Relaxed structures from a DFT study of these cases:
- a Si dangling bond (backed by three Si) with added O near the interface of Si2N2O on Si(001)
- a Si dangling bond (backed by three Si) near the interface of Si2N2O on Si(001)

They can include metastable forms and reference structures, such as a clean host or a free molecule. Learned potentials proposed many of the starting structures, and made any amorphous part.

A periodic cell (H7N50O26Si161, charge -1), relaxed in HSE06:
244
Lattice="11.5491 0 0 0 11.5491 0 -0.0578 0.2343 28.0609" pbc="T T T"
O 7.314 7.55 0.113
N 11.345 0.235 0.197
N 3.526 3.284 0.405
Si 9.544 3.962 0.739
Si 6.56 11.516 0.673
Si 5.831 7.637 0.81
Si 1.404 0.293 0.925
Si 1.279 7.651 0.948
Si 9.721 0.118 1.003
Si 5.107 3.691 0.965
Si 2.097 3.994 1.166
Si 10.432 7.829 1.216
Si 1.874 9.742 2.03
Si 5.839 1.812 2.143
Si 5.925 9.652 2.073
Si 5.569 5.728 2.194
Si 9.595 5.852 2.204
Si 9.568 2.087 2.257
Si 1.692 2.061 2.432
Si 1.911 5.931 2.434
Si 9.722 9.739 2.365
Si 3.873 9.759 3.376
Si 3.822 1.908 3.508
Si 7.601 5.797 3.498
Si 7.656 1.999 3.606
Si 7.723 9.639 3.597
Si 11.474 5.74 3.669
Si 3.828 5.918 3.723
Si 0.106 9.748 3.654
Si 11.383 2.03 3.769
Si 7.68 0.045 4.935
Si 3.843 3.87 4.893
Si 7.655 3.927 4.938
Si 7.665 7.71 4.931
Si 11.53 7.757 4.942
Si 3.864 7.901 4.924
Si 3.825 11.585 4.902
Si 11.523 0.07 5.047
Si 11.475 3.917 5.102
Si 1.933 0.076 6.323
Si 5.746 0.07 6.281
Si 1.938 3.887 6.297
Si 5.736 3.921 6.288
Si 9.594 7.749 6.31
Si 1.926 7.787 6.287
Si 5.758 7.805 6.32
Si 9.573 11.588 6.347
Si 9.532 3.923 6.369
Si 5.751 2.004 7.646
Si 1.944 5.827 7.625
Si 1.93 1.996 7.68
Si 9.572 1.983 7.688
Si 5.732 5.841 7.654
Si 9.583 5.839 7.703
Si 1.902 9.698 7.672
Si 5.762 9.727 7.68
Si 9.574 9.672 7.699
Si 3.845 2.023 9.027
Si 7.653 2 9.037
Si 11.528 1.999 9.008
Si 0.012 5.801 8.989
Si 3.823 5.818 9.031
Si 7.648 5.833 9.041
Si -0.019 9.69 9.03
Si 3.831 9.718 9.036
Si 7.657 9.721 9.069
Si 0.008 7.722 10.328
Si 3.829 7.757 10.344
Si -0.016 0.093 10.371
Si 3.838 0.124 10.386
Si 7.66 0.114 10.425
Si -0.005 3.9 10.405
Si 3.818 3.909 10.437
Si 7.662 3.902 10.426
Si 7.646 7.764 10.369
Si 9.618 7.729 11.64
Si 9.618 0.106 11.734
Si 1.912 0.165 11.732
Si 5.724 7.729 11.717
Si 1.919 7.76 11.701
Si 5.73 0.128 11.788
Si 1.893 3.901 11.826
Si 5.737 3.885 11.806
Si 9.615 3.895 11.77
Si 9.633 9.656 12.95
Si 1.91 9.744 12.957
Si 5.702 9.678 12.997
Si 5.751 5.823 13.123
Si 1.924 5.875 13.122
Si 9.579 5.863 13.062
Si 9.663 1.982 13.18
Si 1.891 1.997 13.267
Si 5.724 2.012 13.264
Si 7.678 9.547 14.207
Si 3.777 9.7 14.34
Si 0.006 9.833 14.28
Si 11.496 5.999 14.393
Si 7.742 1.942 14.528
Si 3.855 5.806 14.512
Si 7.683 5.785 14.471
Si -0.03 2.043 14.693
Si 3.791 1.985 14.71
Si 7.669 11.37 15.596
Si 3.781 7.811 15.721
Si 7.614 7.759 15.733
Si -0.014 8.008 15.665
Si 0.002 4.194 15.847
Si 7.826 3.894 15.896
Si 3.803 11.439 15.91
Si 11.446 11.498 15.941
Si 3.812 4.003 16.078
Si 9.569 8.239 16.911
Si 5.855 10.688 16.892
Si 5.665 8.178 17.049
Si 1.858 7.874 17.081
Si 5.903 3.656 17.216
Si 9.377 11.127 17.169
Si 9.735 4.436 17.312
Si 1.804 4.643 17.317
Si 1.834 11.105 17.26
O 9.298 1.007 18.011
N 1.689 6.306 18.006
N 1.899 9.452 17.981
N 9.126 9.602 18.051
N 6.094 2.186 18.249
H 10.057 3.365 18.275
O 5.338 7.248 18.398
O 1.508 3.486 18.459
Si 9.786 6.599 18.459
N 1.947 0.657 18.599
N 6.325 4.679 18.6
Si 6.162 0.491 18.725
N 8.283 7.178 19.081
Si 1.74 2.204 19.414
Si 5.518 5.963 19.396
Si 8.854 1.456 19.494
Si 6.653 3.254 19.491
Si 8.331 8.865 19.485
N 11.034 7.049 19.636
N 4.863 11.2 19.588
Si 3.325 0.339 19.709
Si 1.125 6.555 19.661
Si 1.665 9.459 19.691
N 7.497 0.486 19.875
H 7.906 6.693 19.888
O 6.846 9.409 19.919
N 3.386 2.046 19.952
N 8.252 3.018 19.958
N 4.127 5.12 19.966
O 0.097 9.645 20.066
N 2.123 7.905 20.307
O 10.124 1.161 20.451
N 2.523 10.641 20.613
Si 4.131 3.405 20.653
N 1.349 5.29 20.727
Si 10.87 8.381 20.746
Si 5.533 10.009 20.744
O 5.724 3.117 20.827
O 6.31 6.464 20.777
N 0.812 2.479 20.912
N 9.257 8.797 20.949
Si 2.997 5.461 21.192
N 4.759 8.566 21.387
Si 7.485 0.34 21.595
Si 10.857 2.063 21.591
Si 8.436 3.26 21.677
O 10.045 3.483 21.771
Si 1.34 3.891 21.775
N 3.059 3.879 21.847
Si 3.106 8.118 21.763
N 6.007 11.156 21.977
H 7.711 4.442 22.133
Si 5.936 7.423 22.066
O -0.013 8.122 22.205
Si 2.425 10.774 22.297
N 8.693 10.98 22.35
N 8.036 1.771 22.478
N 3.056 6.569 22.459
Si 8.715 9.297 22.493
N 7.177 8.489 22.708
O 3.6 11.737 22.757
N 2.629 9.241 22.936
O 1.093 11.385 22.923
Si 5.129 0.366 23.216
N 10.757 1.411 23.206
Si 9.14 0.726 23.402
N 5.101 2.074 23.364
H 5.956 2.606 23.435
N 0.754 4.269 23.365
N 5.387 6.306 23.358
H 6.778 8.83 23.582
Si 11.182 8.107 23.798
Si 0.808 1.089 23.917
Si 3.776 5.902 23.901
O 7.893 6.202 23.921
N 9.815 9.194 23.904
N 2.114 2.193 23.974
N 10.512 6.581 24.089
Si 3.777 2.598 24.298
N 3.462 4.298 24.415
Si 11.285 5.117 24.37
Si 6.458 6.059 24.64
Si 2.402 9.254 24.629
Si 1.817 3.808 24.753
N 1.04 8.165 24.823
N 5.472 11.419 24.801
Si 9.148 5.98 24.878
N 8.552 11.622 24.916
N 9.843 4.395 25.015
H 5.269 10.476 25.106
H 2.06 10.594 25.067
O 6.579 4.585 25.31
Si 9.248 10.09 25.27
N 3.303 6.704 25.374
O 0.598 0.661 25.466
O 3.861 9.12 25.462
N 0.909 5.351 25.663
O 5.96 7.223 25.688
Si 1.641 6.937 25.927
N 4.113 2.07 25.962
Si 5.453 1.034 26.053
N 6.899 2.019 26.139
Si 4.445 7.729 26.109
O 8.137 9.182 26.053
O 8.637 6.558 26.289
O 10.418 10.543 26.3
Si 8.295 1.038 26.381
N 9.843 1.789 26.354
N 1.645 3.178 26.405
Si 9.789 3.49 26.463
Si 11.009 0.505 26.569
Si 6.91 3.678 26.638
Si 8.403 7.951 27.069
Si 2.953 2.39 27.18
Si 0.87 4.452 27.261
N 8.404 3.886 27.416
O 5.49 11.718 27.446
N 1.57 7.326 27.502
O 5.808 4.228 27.639
N 10.813 4.137 27.67
O 4.614 7.934 27.71
O 9.829 8.219 27.742
O 2.45 0.962 27.84
N 8.166 0.322 28.014

A periodic cell (H7N50O26Si161, net moment 1 μB), relaxed in HSE06:
244
Lattice="11.5491 0 0 0 11.5491 0 -0.0578 0.2343 28.0609" pbc="T T T"
O 7.314 7.551 0.116
N 11.344 0.236 0.199
N 3.522 3.285 0.405
Si 9.54 3.963 0.732
Si 6.561 11.515 0.666
Si 5.83 7.637 0.804
Si 1.399 0.294 0.917
Si 1.269 7.651 0.941
Si 9.72 0.118 0.996
Si 5.105 3.687 0.964
Si 2.096 3.996 1.155
Si 10.421 7.834 1.217
Si 5.838 1.81 2.148
Si 1.876 9.743 2.051
Si 5.924 9.652 2.074
Si 5.572 5.727 2.194
Si 9.588 5.851 2.204
Si 9.565 2.092 2.26
Si 1.7 2.066 2.443
Si 1.915 5.929 2.436
Si 9.719 9.743 2.372
Si 3.878 9.759 3.379
Si 3.828 1.899 3.512
Si 7.599 5.797 3.5
Si 7.657 1.996 3.608
Si 7.72 9.643 3.6
Si 11.469 5.75 3.663
Si 3.831 5.916 3.722
Si 0.103 9.752 3.659
Si 11.383 2.026 3.765
Si 7.679 0.045 4.943
Si 3.842 3.868 4.899
Si 7.654 3.928 4.941
Si 7.665 7.71 4.933
Si 3.862 7.899 4.929
Si 3.828 11.583 4.913
Si 11.528 7.759 4.951
Si 11.523 0.073 5.058
Si 11.481 3.923 5.101
Si 1.935 0.075 6.329
Si 5.748 0.07 6.289
Si 1.939 3.885 6.3
Si 5.737 3.918 6.291
Si 1.925 7.786 6.29
Si 5.759 7.804 6.32
Si 9.591 7.75 6.312
Si 9.533 3.922 6.365
Si 9.572 11.588 6.353
Si 1.942 5.828 7.629
Si 1.928 1.994 7.686
Si 5.749 2.003 7.653
Si 9.575 1.984 7.69
Si 5.732 5.841 7.655
Si 9.586 5.839 7.703
Si 1.903 9.696 7.677
Si 5.762 9.725 7.683
Si 9.575 9.672 7.703
Si 3.845 2.023 9.032
Si 7.654 2.002 9.038
Si 11.528 2 9.012
Si 0.011 5.798 8.991
Si 3.824 5.816 9.032
Si 7.649 5.829 9.04
Si -0.019 9.69 9.032
Si 3.832 9.717 9.038
Si 7.658 9.719 9.069
Si 0.009 7.721 10.328
Si 3.829 7.756 10.344
Si -0.015 0.091 10.373
Si 3.837 0.121 10.387
Si 7.661 0.113 10.423
Si -0.004 3.9 10.407
Si 3.817 3.909 10.438
Si 7.663 3.903 10.427
Si 7.649 7.763 10.367
Si 9.619 7.726 11.641
Si 9.619 0.105 11.734
Si 1.912 0.165 11.732
Si 5.726 7.726 11.716
Si 1.919 7.758 11.7
Si 5.731 0.129 11.786
Si 1.892 3.901 11.827
Si 5.737 3.884 11.806
Si 9.616 3.895 11.771
Si 9.633 9.654 12.948
Si 1.91 9.742 12.954
Si 5.704 9.677 12.993
Si 5.753 5.822 13.122
Si 1.924 5.875 13.121
Si 9.579 5.861 13.063
Si 9.662 1.982 13.179
Si 1.891 1.997 13.266
Si 5.724 2.011 13.263
Si 7.68 9.544 14.208
Si 3.777 9.699 14.337
Si 0.007 9.833 14.28
Si 11.496 5.998 14.394
Si 7.742 1.941 14.528
Si 3.855 5.806 14.511
Si 7.684 5.782 14.472
Si -0.03 2.044 14.693
Si 3.791 1.985 14.71
Si 7.669 11.37 15.592
Si 3.782 7.811 15.718
Si 7.613 7.757 15.733
Si -0.016 8.007 15.664
Si 0.001 4.194 15.846
Si 7.826 3.893 15.896
Si 3.803 11.438 15.907
Si 11.444 11.499 15.938
Si 3.812 4.003 16.077
Si 9.568 8.238 16.912
Si 5.855 10.689 16.892
Si 1.857 7.874 17.082
Si 5.663 8.176 17.05
Si 5.902 3.655 17.218
Si 9.376 11.127 17.17
Si 9.736 4.435 17.314
Si 1.804 4.644 17.318
Si 1.833 11.104 17.261
O 9.296 1.007 18.008
N 1.69 6.307 18.005
N 1.898 9.451 17.979
N 9.126 9.602 18.048
N 6.094 2.186 18.247
H 10.062 3.362 18.272
O 5.337 7.247 18.397
O 1.511 3.487 18.458
Si 9.786 6.598 18.462
N 1.947 0.656 18.596
N 6.324 4.68 18.599
Si 6.162 0.492 18.725
N 8.282 7.179 19.078
Si 1.741 2.204 19.413
Si 5.517 5.962 19.396
Si 8.855 1.457 19.493
Si 6.654 3.255 19.492
Si 8.331 8.865 19.485
N 11.034 7.049 19.636
N 4.864 11.2 19.585
Si 3.326 0.339 19.707
Si 1.125 6.555 19.662
Si 1.665 9.46 19.691
N 7.497 0.486 19.873
H 7.902 6.693 19.883
O 6.846 9.409 19.914
N 3.386 2.045 19.951
N 8.253 3.019 19.956
N 4.126 5.12 19.965
O 0.097 9.645 20.064
N 2.124 7.906 20.307
O 10.124 1.16 20.448
N 2.525 10.642 20.613
Si 4.131 3.405 20.652
N 1.349 5.29 20.727
Si 10.871 8.382 20.746
Si 5.532 10.008 20.741
O 5.723 3.117 20.827
O 6.31 6.463 20.777
N 0.813 2.478 20.911
N 9.257 8.796 20.948
Si 2.997 5.46 21.192
N 4.759 8.566 21.386
Si 7.484 0.34 21.593
Si 10.857 2.062 21.587
Si 8.438 3.262 21.675
O 10.047 3.484 21.771
Si 1.34 3.891 21.773
N 3.06 3.878 21.847
Si 3.107 8.118 21.762
N 6.006 11.155 21.974
H 7.714 4.444 22.132
Si 5.937 7.424 22.064
O -0.012 8.122 22.205
Si 2.426 10.774 22.296
N 8.692 10.98 22.349
N 8.037 1.772 22.476
N 3.055 6.569 22.46
Si 8.714 9.296 22.492
N 7.176 8.49 22.706
O 3.599 11.736 22.763
N 2.63 9.241 22.936
O 1.092 11.382 22.923
Si 5.13 0.363 23.215
N 10.758 1.411 23.204
Si 9.141 0.727 23.397
N 5.105 2.071 23.365
H 5.957 2.608 23.421
N 0.755 4.27 23.365
N 5.386 6.309 23.36
H 6.768 8.845 23.571
Si 11.182 8.11 23.797
Si 0.808 1.088 23.912
Si 3.776 5.902 23.9
O 7.894 6.205 23.925
N 9.816 9.195 23.904
N 2.115 2.192 23.974
N 10.514 6.583 24.091
Si 3.778 2.598 24.291
N 3.463 4.298 24.416
Si 11.285 5.118 24.367
Si 6.458 6.061 24.64
Si 2.403 9.259 24.627
Si 1.819 3.805 24.747
N 1.041 8.169 24.825
N 5.475 11.415 24.8
Si 9.15 5.983 24.879
N 8.555 11.623 24.915
N 9.843 4.396 25.016
H 5.265 10.474 25.105
H 2.062 10.597 25.069
O 6.577 4.588 25.312
Si 9.249 10.09 25.268
N 3.303 6.702 25.377
O 0.598 0.663 25.465
O 3.86 9.121 25.465
N 0.908 5.354 25.666
O 5.962 7.223 25.692
Si 1.642 6.939 25.921
Si 5.453 1.033 26.048
N 4.113 2.069 25.96
N 6.899 2.018 26.14
Si 4.446 7.73 26.106
O 8.135 9.185 26.054
O 8.642 6.558 26.293
O 10.414 10.544 26.306
Si 8.295 1.038 26.374
N 9.842 1.79 26.36
N 1.642 3.175 26.402
Si 9.787 3.491 26.46
Si 11.006 0.506 26.562
Si 6.908 3.678 26.633
Si 8.4 7.953 27.066
Si 2.953 2.391 27.171
Si 0.865 4.449 27.251
N 8.403 3.888 27.415
O 5.489 11.722 27.447
N 1.566 7.333 27.501
O 5.808 4.221 27.642
N 10.812 4.133 27.673
O 4.611 7.934 27.711
O 9.824 8.225 27.745
O 2.45 0.966 27.847
N 8.166 0.323 28.016

A periodic cell (H8N50O25Si161), relaxed in r2SCAN:
244
Lattice="11.5491 0 0 0 11.5491 0 -0.0578 0.2343 28.0609" pbc="T T T"
O 7.258 7.532 0.104
N 11.341 0.23 0.201
N 3.521 3.294 0.374
Si 9.532 3.955 0.743
Si 6.543 11.506 0.669
Si 1.402 0.293 0.929
Si 5.103 3.698 0.94
Si 5.798 7.646 0.908
Si 1.291 7.703 0.915
Si 9.709 0.112 1.009
Si 10.416 7.815 1.059
Si 2.099 4.005 1.162
Si 1.861 9.757 2.043
Si 5.826 1.816 2.119
Si 9.585 5.881 2.133
Si 5.909 9.674 2.106
Si 5.545 5.709 2.216
Si 9.555 2.084 2.256
Si 9.709 9.691 2.281
Si 1.681 2.069 2.423
Si 1.889 5.956 2.404
Si 3.852 9.759 3.392
Si 3.811 1.915 3.498
Si 7.607 5.81 3.474
Si 7.642 1.997 3.593
Si 11.449 5.754 3.634
Si 7.74 9.629 3.581
Si 0.065 9.737 3.626
Si 3.791 5.92 3.723
Si 11.373 2.034 3.76
Si 3.815 0.045 4.898
Si 7.682 0.041 4.92
Si 3.826 3.872 4.891
Si 7.652 3.932 4.916
Si 7.66 7.71 4.924
Si 11.516 7.758 4.93
Si 3.853 7.897 4.929
Si 11.501 0.063 5.024
Si 11.459 3.931 5.077
Si 1.914 0.072 6.307
Si 5.744 0.066 6.267
Si 1.918 3.889 6.287
Si 5.731 3.929 6.271
Si 9.588 7.746 6.305
Si 1.91 7.785 6.282
Si 5.753 7.802 6.314
Si 9.566 11.591 6.342
Si 9.524 3.925 6.355
Si 5.75 2.005 7.628
Si 1.934 5.826 7.62
Si 5.728 5.84 7.648
Si 1.913 1.993 7.666
Si 9.566 1.986 7.68
Si 9.576 5.837 7.697
Si 1.893 9.698 7.665
Si 5.757 9.726 7.672
Si 9.567 9.672 7.692
Si 3.838 2.021 9.008
Si 7.647 2.001 9.029
Si 11.52 1.998 9.004
Si 0.004 5.799 8.986
Si 3.817 5.816 9.023
Si 7.643 5.831 9.037
Si 3.825 9.715 9.028
Si 11.524 9.689 9.025
Si 7.652 9.719 9.063
Si 0.004 7.72 10.324
Si 3.826 7.754 10.338
Si -0.02 0.091 10.368
Si 3.836 0.124 10.376
Si 7.657 0.114 10.418
Si -0.008 3.899 10.402
Si 3.816 3.904 10.426
Si 7.659 3.9 10.421
Si 7.642 7.762 10.365
Si 9.614 7.727 11.637
Si 9.614 0.104 11.731
Si 1.912 0.163 11.727
Si 5.722 7.724 11.715
Si 1.917 7.758 11.697
Si 5.728 0.125 11.782
Si 1.893 3.899 11.82
Si 5.735 3.881 11.801
Si 9.612 3.893 11.767
Si 9.631 9.653 12.947
Si 1.911 9.742 12.955
Si 5.703 9.674 12.993
Si 5.753 5.816 13.123
Si 1.926 5.872 13.118
Si 9.579 5.86 13.059
Si 9.662 1.98 13.177
Si 1.893 1.997 13.263
Si 5.727 2.009 13.261
Si 7.679 9.541 14.208
Si 3.78 9.698 14.338
Si 0.005 9.827 14.277
Si 11.497 5.992 14.388
Si 7.744 1.936 14.529
Si 3.857 5.803 14.513
Si 7.687 5.778 14.474
Si -0.028 2.041 14.689
Si 3.795 1.986 14.709
Si 7.678 11.367 15.597
Si 3.791 7.807 15.721
Si 7.618 7.751 15.739
Si -0.009 7.999 15.661
Si 0.009 4.189 15.845
Si 7.838 3.887 15.901
Si 3.808 11.442 15.907
Si 11.447 11.497 15.935
Si 3.818 4.002 16.085
Si 9.579 8.225 16.913
Si 5.86 10.694 16.888
Si 1.865 7.873 17.073
Si 5.668 8.182 17.058
Si 5.913 3.669 17.215
Si 1.835 11.11 17.246
Si 9.386 11.121 17.172
Si 9.752 4.419 17.323
Si 1.81 4.643 17.315
O 9.31 1.011 18.009
N 1.698 6.306 18.012
N 1.902 9.453 17.977
N 9.135 9.593 18.066
N 6.106 2.195 18.256
H 10.093 3.351 18.287
O 5.342 7.272 18.43
O 1.503 3.508 18.481
Si 9.793 6.583 18.464
N 1.944 0.668 18.588
N 6.337 4.694 18.61
Si 6.174 0.498 18.714
N 8.288 7.159 19.097
Si 1.739 2.208 19.408
Si 5.528 5.973 19.406
Si 8.868 1.459 19.491
Si 6.664 3.266 19.495
Si 8.336 8.851 19.491
N 11.041 7.047 19.649
N 4.869 11.211 19.586
Si 3.329 0.348 19.692
Si 1.131 6.553 19.663
Si 1.665 9.463 19.682
N 7.512 0.482 19.875
N 3.39 2.053 19.949
H 7.941 6.671 19.916
O 6.849 9.4 19.917
N 8.26 3.021 19.97
N 4.133 5.134 19.979
O 0.095 9.651 20.066
N 2.129 7.91 20.316
O 10.13 1.158 20.462
N 2.521 10.651 20.598
Si 4.138 3.406 20.654
Si 10.877 8.383 20.75
Si 5.533 10.014 20.721
O 5.732 3.124 20.835
N 1.35 5.301 20.751
O 6.315 6.459 20.814
N 0.82 2.477 20.925
N 9.257 8.771 20.971
Si 3.003 5.461 21.203
N 4.763 8.576 21.394
Si 7.5 0.333 21.591
Si 10.865 2.062 21.598
Si 8.442 3.259 21.687
O 10.053 3.485 21.796
Si 1.347 3.893 21.778
Si 3.109 8.118 21.766
N 3.068 3.877 21.857
N 6.021 11.141 21.973
H 7.717 4.44 22.146
Si 5.946 7.456 22.064
O 0.009 8.156 22.215
Si 2.428 10.785 22.275
N 8.707 10.973 22.36
N 8.038 1.768 22.491
N 3.072 6.569 22.483
Si 8.728 9.292 22.509
O 3.602 0.206 22.731
N 7.165 8.523 22.733
N 2.651 9.258 22.931
O 1.089 11.358 22.927
Si 5.135 0.367 23.191
N 10.761 1.408 23.219
Si 9.143 0.723 23.413
N 5.113 2.074 23.351
H 5.974 2.597 23.435
N 0.778 4.266 23.386
N 5.398 6.347 23.402
H 6.639 9.114 23.38
Si 11.216 8.12 23.806
Si 0.802 1.06 23.925
Si 3.789 5.881 23.911
O 7.953 6.197 23.898
N 9.811 9.167 23.946
N 2.121 2.155 23.984
N 10.562 6.587 24.09
Si 3.788 2.573 24.291
N 3.474 4.277 24.424
Si 11.334 5.128 24.398
Si 6.517 5.992 24.566
Si 2.427 9.281 24.614
Si 1.831 3.764 24.75
N 1.093 8.163 24.816
N 5.478 11.413 24.777
Si 9.207 5.992 24.877
N 8.55 11.606 24.924
N 9.875 4.41 25.037
H 5.296 10.464 25.074
H 2.125 10.613 25.101
O 6.59 4.569 25.29
Si 9.214 10.066 25.292
N 3.383 6.665 25.41
O 3.927 9.117 25.413
O 0.566 0.583 25.461
N 0.927 5.387 25.715
O 6.172 7.264 25.759
Si 5.445 1.009 26.049
N 4.112 2.051 25.959
Si 1.692 6.954 25.95
O 8.009 9.215 26.04
N 6.885 2.007 26.136
Si 4.41 7.762 26.155
N 9.837 1.772 26.349
O 8.684 6.656 26.274
Si 8.285 1.028 26.385
N 1.621 3.146 26.393
O 10.356 10.486 26.372
Si 9.793 3.471 26.467
Si 10.989 0.464 26.583
Si 6.904 3.656 26.642
Si 7.603 7.792 26.631
Si 2.947 2.374 27.173
Si 0.864 4.42 27.268
N 8.398 3.895 27.396
O 5.486 11.671 27.425
N 1.755 7.498 27.473
O 5.796 4.271 27.603
N 10.81 4.112 27.679
O 4.661 7.974 27.716
H 9.93 8.144 27.703
O 2.452 0.945 27.832
N 8.15 0.321 28.012
